{"formula": "bare wurtzite ZnO(10-10) surface", "case": "surface Zn atom (bonded to 3 O, and to C of the adsorbate; level with the adsorbate-free surface's top heavy atom) beside the adsorbed product of the step AlMe3 → AlMe2* + Me*, at a coverage of 0.75/nm²", "xc": "r2SCAN on r2SCAN+rVV10 geometries", "remark": "the product may have lower forms", "Bader charge of Zn (ground state) [e]": 1.23, "Bader charge of Zn (with the core hole, counting its charge) [e]": 1.80}
{"formula": "HfZrO4", "sg": "Pc", "case": "nearest-neighbor O_i–W_Hf pair, polar orthorhombic phase, Hf and Zr in alternate (001) planes, charge -2, spin 1, about C1 symmetry, nucleus: O with 1 W at 2.01 Å, 1 Zr at 2.11 Å and 1 Hf at 2.15 Å, 2.01 Å from the atom with the most spin", "xc": "HSE06 hybrid DFT", "principal ¹⁷O hyperfine value (smallest in size) [MHz]": 2.16, "principal ¹⁷O hyperfine value (middle in size) [MHz]": -2.37, "principal ¹⁷O hyperfine value (largest in size) [MHz]": 6.23, "core-polarization part of the isotropic ¹⁷O hyperfine coupling [MHz]": 1.57}